Computed values

Crystal	Space group	Case	Theory	Remark	Result	experiment
trigonal Nb$_2$Sn$_3$S$_2$Se$_8$	#156	-	r2SCAN+rVV10	-	density of states within about 0.4 eV of the Fermi energy 0.298 states/eV per atom	-
monoclinic Ti$_5$Pd$_2$NiSi$_8$	#6	under biaxial strain of -2% in the (001) plane	PBEsol	-	density of states within about 0.4 eV of the Fermi energy 0.440 states/eV per atom; strain energy 9.311 meV atom⁻¹; average in-plane stress (tensile positive) -5.271 GPa	-
WPdSi	Pnma	-	r2SCAN	doubtful: it relaxed to a cell whose proportions differ from the given one's by over 8%	density of states within about 0.4 eV of the Fermi energy 0.469 states/eV per atom	-
monoclinic Al$_5$S$_6$	#12	using the Sc$_5$S$_6$ cell parameters	r2SCAN	-	density of states within about 0.4 eV of the Fermi energy 0.222 states/eV per atom	-
monoclinic Ba$_2$Au$_6$Tl$_5$In	#6	-	AM05	-	density of states within about 0.4 eV of the Fermi energy 0.392 states/eV per atom	-
V3MnGa2C2	P-3m1	P-3m1 order with 0% unlike pairs	r2SCAN	-	density of states within about 0.4 eV of the Fermi energy 0.524 states/eV per atom; spin polarization ratio near the Fermi energy -9.17 %; maximum site-projected spin moment 2.675 Bohr magnetons; total-energy difference E − E(ordered P3m1) -6.233 meV atom⁻¹	-
Hf5SnSi2	I4/mcm	-	r2SCAN	-	density of states within about 0.4 eV of the Fermi energy 0.844 states/eV per atom	-
tetragonal AlMn	#123	-	r2SCAN	not the ground state	density of states within about 0.4 eV of the Fermi energy 1.153 states/eV per atom; maximum site-projected spin moment 2.648 Bohr magnetons	AlMn (τ, P4/mmm): ordered moment 1.94 μB (for Mn)
tetragonal Mo$_3$Co$_4$Ni$_5$	#123	[110] axis strained uniaxially by -1.5%	WC	-	density of states within about 0.4 eV of the Fermi energy 1.287 states/eV per atom	-
orthorhombic In$_8$B$_2$AsPSb$_8$	#21	-	r2SCAN	-	density of states within about 0.4 eV of the Fermi energy 0.098 states/eV per atom	-
tetragonal Pt$_4$CoNi	#129	shear strain of +4.5% between the [110] and [001] directions	HSE06	-	density of states within about 0.4 eV of the Fermi energy 0.371 states/eV per atom; spin polarization ratio near the Fermi energy -15.73 %; maximum site-projected spin moment 2.443 Bohr magnetons; strain energy 0.632 meV atom⁻¹; shear stress τ 3.876 GPa	-
tetragonal Y$_8$AsP$_3$Sb$_4$	#139	-	PBEsol+SOC	-	density of states within about 0.4 eV of the Fermi energy 0.142 states/eV per atom	-
orthorhombic Sn$_4$SbAs$_2$	#42	-	r2SCAN	-	density of states within about 0.4 eV of the Fermi energy 0.318 states/eV per atom	-
orthorhombic Zr$_2$TiCo$_3$Cu$_6$	#69	under biaxial strain of +0.8% in the (001) plane	HSE06	-	density of states within about 0.4 eV of the Fermi energy 0.250 states/eV per atom; strain energy 1.239 meV atom⁻¹; average in-plane stress (tensile positive) 1.829 GPa	-
rhombohedral VFe$_4$AlSi$_2$	#160	-2.4% [0001] uniaxial strain, lateral dimensions fixed	r2SCAN	-	density of states within about 0.4 eV of the Fermi energy 0.386 states/eV per atom; strain energy 9.669 meV atom⁻¹; uniaxial normal stress (compression negative) -12.45 GPa	-
trigonal TaMo$_3$Se$_6$Te$_2$	#156	-	LAK	-	density of states within about 0.4 eV of the Fermi energy 0.184 states/eV per atom; spin polarization ratio near the Fermi energy -6.99 %; maximum site-projected spin moment 0.443 Bohr magnetons	-